DFT results

Compound; Space group; Case; Functional; out-of-plane strain normal to (001) [%]
TiCoCu2; P4mm; +1.5% biaxial strain in the (001) plane; GGA-PBEsol; -1.154
Ga2InB2P5; I-4m2; -0.5% biaxial strain in the (001) plane; GGA-PBEsol; 0.343
AlGa2ScN4; P-42m; -0.5% biaxial strain in the (001) plane; GGA-PBEsol; 0.625
Ni2KSe2; I4/mmm; +2.4% biaxial strain in the (001) plane; GGA-PBEsol; -3.322
ZnCd2MgSe4; I-4; +1.2% biaxial strain in the (001) plane; GGA-PBE; -1.544
ZrHfSi2O8; I-4m2; -3% biaxial strain in the (001) plane; DFT-LDA; 2.196
GaSc5N6; P4/mmm; -1% biaxial strain in the (001) plane; GGA-PBEsol; 0.614
SnGeTe2; P4/mmm; +1% biaxial strain in the (001) plane; r²SCAN; -0.015
Ca2Rb2AsSb; P4mm; +1.5% biaxial strain in the (001) plane; GGA-PBEsol; -1.311
SnGeO2; P4/nmm; +1.5% biaxial strain in the (001) plane; rVV10; -1.094
Ti5Se4; I4/m; -1.5% biaxial strain in the (001) plane; r²SCAN; 0.915
CuNaO; I4/mmm; -1% biaxial strain in the (001) plane; GGA-PBEsol; 0.542
Nb2SrBaO6; P4/mmm; -0.75% biaxial strain in the (001) plane; GGA-PBEsol; 0.518
Sr5Si3; I4/mcm; +1.5% biaxial strain in the (001) plane; GGA-PBEsol; -1.345
TaSiAs; P4/nmm; +0.5% biaxial strain in the (001) plane; GGA-PBEsol; -0.259
Al2AsSb; P-4m2; +2% biaxial strain in the (001) plane; GGA-PBE; -1.914
alpha-tin monoxide; -; -0.8% biaxial strain in the (001) plane; PBE+D3(BJ); 0.547
TiAlPbLaO6; P42/mmc; -3% biaxial strain in the (001) plane; r²SCAN; 2.706
Sn3Sr2BaO9; P4/mmm; +3% biaxial strain in the (001) plane; GGA-PBEsol; -1.488
CuAu-ordered GaInP2; P-4m2; +0.8% biaxial strain in the (001) plane; GGA-PBEsol; -0.802
Mg4SSeTe2; P-42m; -1% biaxial strain in the (001) plane; GGA-PBEsol; 1.461
CdLi2SiSe4; I-4; -1.2% biaxial strain in the (001) plane; GGA-PBEsol; 1.589
tetragonal Ba122; -; +3% biaxial strain in the (001) plane; GGA-PBEsol; -3.869
InPS4; I-4; -2% biaxial strain in the (001) plane; GGA-PBE; 2.110